crystal; symmetry; case; theory; D(E) averaged from about 0.4 eV below to about 0.4 eV above E_F [states/eV per atom]
moncheite (platinum ditelluride); -; point defect Zn_Pt, 1-in-9 replacement; rev-vdW-DF2; 0.399
Y2Pt3CuGe4; No. 21; point defect Ni_Pt (4-fold site), 1-in-9 replacement; hybrid DFT (HSE06); 0.329